[HISS] BaCuGaSn2 (I4mm): volume = 24.7 Å³/atom